Calculated properties

Formula & Space group & Case & Functional & Remark & Result \\
\hline
SrSi$_7$P$_{10}$ & P1, #1 & silicon self-interstitial ($\mathrm{Si_{i}}$) & DFT-HSE06 & further charges may be stable & trap level E$_t$ − E$_v$ (2+/+) 1.28 eV; trap depth E$_c$ − E$_t$ (2+/+) 0.08 eV; trap level E$_t$ − E$_v$ (+/0) 1.34 eV; donor ionization energy (+/0) 0.02 eV \\
ZrS$_2$ (zirconium sulfide) & P6$_3$mc, #186 & sulfur monovacancy (VS), 2a position (0, 0, 0.12), optimal growth conditions for forming this defect & r2SCAN+rVV10 with HSE06 band edges & further charges may be stable & formation energy at the VBM for charge state +2 -0.44 eV \\
HfZrO$_4$ (hafnium zirconium oxide) & Pc, #7 & tungsten–lanthanum defect pair (WHf–LaZr), ordered alloy & DFT-r2SCAN & some electrons of La_Zr–W_Hf(-5) may be the host's own; La_Zr–W_Hf(-5) may not be converged; La_Zr–W_Hf(-7) may not be converged; some electrons of La_Zr–W_Hf(-7) may be the host's own; the host may rearrange around La_Zr–W_Hf(-7) & trap level E$_t$ − E$_v$ (5−/7−) 4.77 eV \\
melilite-type Ba$_2$MgGe$_2$O$_7$ & - & (001) surface plane, 2 Ba termination above 2 O, from the bulk band edges & DFT-r2SCAN & - & E$_{vac}$ − E$_{VBM}$ 3.62 eV \\
Sr$_2$Cu(PO$_4$)$_2$ & C2/m, #12 & (20$\bar{1}$) surface plane, Sr termination above O, from the bulk band edges & DFT-r2SCAN & - & EA 3.05 eV \\
NaCl-type DyP & - & (110) surface plane, half a layer of DyP termination above DyP & DFT-r2SCAN & - & outward shift δz of outer Dy atoms with respect to mid-slab -0.24 angstrom; outward shift δz of outer P atoms with respect to mid-slab -0.05 angstrom \\
tetragonal Fe2B & I4/mcm & dilute Cu solute & DFT-r2SCAN & it replaces Fe & solution energy E$_{sol}$ at solute saturation 0.69 eV; relaxation volume ΔV$_{rel}$ 0.1 Å³ per solute atom \\
MgO & Fm-3m & N on O's site next to a vacancy of O & DFT-HSE06 & - & E$_{bind}$ (isolated defects minus complex) for $\mathrm{N_{O}}^{×}$ + $\mathrm{V_{O}}^{••}$ -> ($\mathrm{N_{O}}$-$\mathrm{V_{O}}$)$^{••}$ 0.27 eV; E$_{bind}$ (isolated defects minus complex) for $\mathrm{N_{O}}$′ + $\mathrm{V_{O}}^{••}$ -> ($\mathrm{N_{O}}$-$\mathrm{V_{O}}$)$^{•}$ 1.21 eV; E$_{bind}$ (isolated defects minus complex) for $\mathrm{N_{O}}$′ + $\mathrm{V_{O}}^{•}$ -> ($\mathrm{N_{O}}$-$\mathrm{V_{O}}$)$^{×}$ 0.61 eV; E$_{bind}$ (isolated defects minus complex) for $\mathrm{N_{O}}$′ + $\mathrm{V_{O}}^{×}$ -> ($\mathrm{N_{O}}$-$\mathrm{V_{O}}$)′ 0.06 eV \\
zinc-blende InP & F-43m & Cu on In's site & DD-RSH-CAM & further charges may be stable & FWHM at 300 K of the luminescence from hole capture by a centre of charge -2 0.24 eV \\
SnGeTe$_2$ & Pnma, #62 & (100) surface plane, half a layer of Te termination above Ge, Sn, half a layer of Te, 2 Te, Sn, Ge, Ge, Sn, 2 Te and 2 Te & r2SCAN+rVV10 & - & calculated band gap at the surface 0.30 eV \\
B11 TiCu & - & (100) surface plane, half a layer of TiCu termination above TiCu & DFT-r2SCAN & - & E$_{surf}$ 2.43 J m⁻² \\
FeAl3Si2 & Pbcn & (001) surface, ending in half a plane of Al over Al and Si & DFT-r2SCAN & - & outward shift δz of outer Al atoms with respect to mid-slab 0.03 angstrom \\
Sc$_2$Mg$_2$CuAgAu$_2$ & P$\bar{4}$m2, #115 & (001) surface plane, half a layer of AgAu termination above ScMg & DFT-r2SCAN & - & outward shift δz of outer Ag atoms with respect to mid-slab 0.06 angstrom; outward shift δz of outer Au atoms with respect to mid-slab -0.20 angstrom \\
Cu$_3$NbSe$_2$S$_2$ & Cmm2, #35 & sulfur-on-selenium antisite defect (SSe), at the chemical potential limit most favorable to the defect & r2SCAN with HSE06 band edges & - & formation energy at the VBM for charge state 0 -0.01 eV \\
Cu2Ga2Se3S & C2 & Pm on Cu's site, in the growth that favours it most & r2SCAN with HSE06 band edges & further charges may be stable & formation energy at the VBM for charge state +2 1.22 eV; formation energy at the VBM for charge state +1 2.56 eV; formation energy at the VBM for charge state 0 3.76 eV \\
Cu$_2$CdGeTeSe$_3$ & I$\bar{4}$2m, #121 & disordered solid solution & r2SCAN+rVV10 & - & E$_{form}$ -0.34 eV atom⁻¹ \\
CdZnSe$_2$ (cadmium zinc selenide) & I$\bar{4}$2d, #122 & substitutional nitrogen impurity at the selenium site (NSe) & DFT-HSE06 & further charges may be stable & trap level E$_t$ − E$_v$ (+/−) 0.14 eV; trap depth E$_c$ − E$_t$ (+/−) 1.76 eV \\
Sr$_8$Fe$_3$N$_8$ (strontium iron nitride) & C2/m, #12 & (100) surface plane, half a layer of Sr termination above N and Sr and, on the other side, half a layer of Sr termination above SrN & DFT-r2SCAN & - & average surface energy 0.92 J m⁻²; mean direction-averaged surface stress (tensile positive) 0.3 N/m \\
CsCdBr3 & P63/mmc & Ba on Cs's site & r2SCAN+rVV10 with HSE06 band edges & - & unpaired electron count at charge +1 0.00; unpaired electron count at charge 0 1; unpaired electron count at charge -1 0.00 \\
Sb$_2$S$_3$ & P$\bar{1}$, #2 & substitutional aluminum impurity at the antimony site (AlSb), 2i site at (0.42, 0.7, 0.66) & r2SCAN+rVV10 with HSE06 band edges & further charges may be stable & FWHM at 300 K of the luminescence from hole capture by a centre of charge -1 0.47 eV \\
WMoS4 & P-3m1 & W vacancy & r2SCAN+rVV10 with HSE06 band edges & - & FWHM at 300 K of the luminescence from hole capture by a centre of charge -2 0.16 eV \\
Sr$_2$Cu$_{0.25}$Pd$_{0.75}$O$_3$ & Immm, #71 & disordered solid solution & DFT-r2SCAN & - & mean absolute spin magnetic moment within Cu atomic spheres 0.51 μ_B \\
ScVO$_4$ (scandium vanadium oxide) & Cmcm, #63 & substitutional nitrogen impurity at the oxygen site ($\mathrm{N_{O}}$), 8g site at (0.24, 0.98, 0.25), under growth conditions most favorable to the defect & r2SCAN with HSE06 band edges & - & formation energy at the VBM for charge state +1 2.59 eV; formation energy at the VBM for charge state 0 3.80 eV; formation energy at the VBM for charge state -1 5.99 eV \\
HP3-SiS$_2$ & - & sulfur-on-silicon antisite defect (SSi) & DFT-HSE06 & - & trap level E$_t$ − E$_v$ (2+/+) 0.60 eV; trap depth E$_c$ − E$_t$ (2+/+) 3.60 eV; trap level E$_t$ − E$_v$ (+/0) 1.29 eV; donor ionization energy (+/0) 2.91 eV; acceptor ionization energy (0/−) 2.34 eV; trap depth E$_c$ − E$_t$ (0/−) 1.86 eV \\